Compound	Space group	Method	Result
MgAg5Sn	C2/c, monoclinic	DFT (r2SCAN)	product of resistivity and electron mean free path along the least favourable axis 17.2 ×10⁻¹⁶ Ω m²
SrSnSiS4	P2_1/m, monoclinic	DFT (r2SCAN)	E(VB) − E(VB−1) 0.00 eV